compound & symmetry & case & theory & theoretical electronic band gap [eV] \\
\hline
MnRh$_2$Al & Fm$\bar{3}$m & - & HISS & 0.00 \\
YPb$_2$SbO$_6$ & C2/m & +3% shear strain between [001] and [010] & DFT-r2SCAN & 2.74 \\